According to PBEsol, PbSi7C2Ge6 [Imm2] (+1.6% uniaxial strain along [001]) (remark: without LO-TO splitting) has a maximum zone-center phonon frequency (no LO-TO splitting) of 619 cm⁻¹.